Simulation summary

Si(100)-(2×1):H with one H on each dimer atom, etch step (*Si)2(*SiH)SiH + CF2(g) → (*Si)2SiH-CF2-*SiH (CF2 inserting into the Si-Si dimer bond), 1.18 nm² cell / transition-state theory on r2SCAN+rVV10 (remark: this method missed its lab check on barriers) / log10 of the rate of crossing the barrier in s⁻¹ (from the gas at 1 Torr, per free site, 25 °C) -3.6 / log10 of the rate of crossing the barrier in s⁻¹ (from the gas at 1 Torr, per free site, 250 °C) -1.5 / log10 of the rate of crossing the barrier in s⁻¹ (from the gas at 1 Torr, per free site, 600 °C) -0.2 / log10 of the rate constant of crossing the barrier in s⁻¹ (from the adsorbed state, 25 °C) 4.0 / log10 of the rate constant of crossing the barrier in s⁻¹ (from the adsorbed state, 250 °C) 7.0
amorphous SiO₂ surface with a coverage of 4.1 OH/nm², etch step (*O)3SiF + NH3(g) → (*O)2SiF(NH2) + *OH (NH3 breaking the Si-O back bond), at the Si that starts bonded to F at 1.58, O at 1.60, O at 1.61 and O at 1.63 Å, whose 1.61 Å bond breaks, 1.45 nm² cell / transition-state theory on HSE06-D3(BJ)//r2SCAN+rVV10 (remark: r2SCAN+rVV10 missed its lab check on barriers; a higher saddle may lie on the way; one patch of a glass that a learned potential made; one site of one small amorphous model; the reference surface relaxed to a lower form; the surface is metastable, as it has a lower form) / log10 of the rate of crossing the barrier in s⁻¹ (from the gas at 1 Torr, per free site, 25 °C) -6.9 / log10 of the rate of crossing the barrier in s⁻¹ (from the gas at 1 Torr, per free site, 250 °C) -3.3 / log10 of the rate of crossing the barrier in s⁻¹ (from the gas at 1 Torr, per free site, 600 °C) -1.2 / log10 of the rate constant of crossing the barrier in s⁻¹ (from the adsorbed state, 25 °C) -6.5 / log10 of the rate constant of crossing the barrier in s⁻¹ (from the adsorbed state, 250 °C) 1.4 / log10 of the rate constant of crossing the barrier in s⁻¹ (from the adsorbed state, 600 °C) 5.5
chlorine-passivated silicon (001) surface with 2×1 periodicity, reaction GeH4(g) + Cl* → GeH3* + HCl(g) (exchange with a surface group; the two bonds swap partners) at a surface Ge atom next to Si, 2.36 nm² cell / transition-state theory on ωB97M-V//r2SCAN+rVV10 (remark: not checked against measurements) / log10 of the rate of crossing the barrier in s⁻¹ (from the gas at 1 Torr, per free site, 400 °C) -8.0 / log10 of the rate of crossing the barrier in s⁻¹ (from the gas at 1 Torr, per free site, 600 °C) -5.4 / log10 of the rate of crossing the barrier in s⁻¹ (from the gas at 1 Torr, per free site, 800 °C) -3.8 / log10 of the rate of crossing the barrier in s⁻¹ (from the gas at 1 Torr, per free site, 1000 °C) -2.6